orthorhombic Cu₂GeSe₃ (space group Imm2, #44), Ga-for-Ge substitution (Ga_Ge), substitution level 1/5 by DFT-LDA => density of states within about 0.4 eV of the Fermi energy 0.249 states/eV per atom
Ta4C2Se3S (space group Pm) by r²SCAN+D3(BJ) => formation enthalpy -1.0 eV per atom
Tl₄InI₅, thin film exposing the (010) face, about 10 Å thick, with silver in place of the outermost indium by HSE06 hybrid DFT => calculated lowest direct band-gap energy E_dir 2.594 eV
WCrB₂(110) surface (space group I4₁md, #109), 6.4 Å thick by r2SCAN meta-GGA => nearest-neighbor distance averaged over all atoms 1.958 Å, geometric slab thickness excluding atomic radii 5.364 Å, minimum nearest-neighbour distance 1.730 Å
CoAl (space group P213), (001) surface, 4.5 Å film by GGA-PBEsol => WF 4.2 eV
YMn₂Al₂C (space group P4/mmm, #123) by HSE06 hybrid DFT (remark: doubtful: the cell isn't fully relaxed) => density of states within about 0.4 eV of the Fermi energy 0.272 states/eV per atom, spin polarization P close to the Fermi level 11.45 %, maximum spin magnetic moment on a single atom 2.931 Bohr magnetons
Fe2CoNi3 (space group Cmmm), (100) surface, 6.9 Å film by GGA-PBEsol => magnetic moment per atom 1.5 μB/atom
TiPtNiZn (space group I4̄m2, #119) by GGA-PBEsol => V/N 13 A^3/atom
PdNiSn₂(101̄0) surface (space group P3̄m1, #164), 13.9 Å thick by DFT-LDA => density of states within about 0.2 eV of the Fermi energy 0.536 states/eV per atom
Ti3C2Si (space group P63/mmc), Sb substituting for Si, 1 in 8 by PET-OMat-S (machine-learned potential) => ΔE_sub 0.5 eV
TaNb₂WP₄ (space group Pmm2, #25), neutral Nb-on-W antisite defect (Nb_W), 32-atom host supercell by HSE06 hybrid DFT => density of states within about 0.4 eV of the Fermi energy 0.273 states/eV per atom
ZnTe (space group P6₄22, #181), Sc-for-Zn substitution (Sc_Zn), substitution level 1/12 by GGA-PBEsol (remark: doubtful) => net spin magnetisation per cell 0.317 Bohr magnetons, maximum spin magnetic moment on a single atom 0.111 Bohr magnetons
Na₂SnF₆ (space group P4₂/mnm, #136), neutral interstitial F (Fᵢ), 36-atom host supercell by HSE06 hybrid DFT (remark: doubtful) => calculated widest band gap in the vicinity of the Fermi level 4.246 eV
orthorhombic BeSiN2 (space group Pna21), Pd substituting for Si, 1 in 16 by TASK => net spin magnetisation per cell 2 Bohr magnetons, maximum spin magnetic moment on a single atom 0.787 Bohr magnetons
Cs₂RuCl₄Br₂ (space group I4/mmm, #139) by GGA-PBEsol => V/N 30 A^3/atom
Ti₂Pd₃In (space group P3̄m1, #164), Zr-for-Ti substitution (Zr_Ti) (next to 3 In, 8 Pd and 3 Ti), substitution level 1/12 by GGA-PBEsol => density of states within about 0.4 eV of the Fermi energy 0.935 states/eV per atom
AgCuAl₂S₄(100) surface (space group I4̄2m, #121), 13.3 Å thick by GGA-PBEsol => calculated lowest direct band-gap energy E_dir 0.836 eV
Cr₃C (space group Pnma, #62) by r²SCAN+rVV10 => density of states within about 0.4 eV of the Fermi energy 0.758 states/eV per atom
Ag₃Zn₄Al₄(100) surface (space group P1̄, #2), 9.4 Å thick by vdW-DF-cx => WF 4.1 eV
MoAl (space group P4/nmm, #129) by HSE06 hybrid DFT (remark: doubtful: it includes the strain energy of another functional's geometry) => formation enthalpy -0.3 eV per atom
TiTaAl, thin film exposing the (101̄0) face, about 8 Å thick, with gallium in place of the outermost aluminum by GGA-PBEsol => WF 4.0 eV
Mo₃S₅Te (space group Cm, #8), two-dimensional crystal, 1L nanosheet by HSE06+D3 => nearest-neighbor distance averaged over all atoms 2.413 Å, thickness between the outermost atoms 3.520 Å, a 3.196 Å, lattice constant b 16.51 Å
TiAl12 (space group Im-3), (001) surface, 7.6 Å film by r2SCAN meta-GGA => WF 4.2 eV
scheelite-type CaMoO₄, Ru-for-Mo substitution (Ru_Mo), substitution level 1/4 by PBEsol+U => net spin magnetisation per cell 2 Bohr magnetons, maximum spin magnetic moment on a single atom 1.028 Bohr magnetons